Computed values

We ran r²SCAN on the silver niobium oxide AgNbO3 (#161) and found that its bulk modulus K is 146 GPa.
When intermetallic Zr7Bi (#225) is calculated with r²SCAN, the electronic density of states at the Fermi level N(E_F) is 1.28 per eV per atom.
We ran r²SCAN on the yttrium iridium silicide YIr2Si (#141) and found that its unscreened free-carrier plasma energy ħω_p is 2.52 eV, its smallest eigenvalue of the unscreened plasma frequency tensor is 2.21 eV, its ħω of the lowest plasmon is 18.63 eV, its solar absorptance at zero transmittance is 45 %, its visible light transmission (VLT) through a 10 nm film is 21 % and its hyperbolic window width is 0.00 eV.
We ran r2SCAN+SOC on Br3ClI3Nb3Se (#156) and found that its valence-band spin splitting is 18 meV, its valence-band spin-splitting coefficient α is 0.12 eV Å and its conduction band spin-splitting energy is 0.00 meV.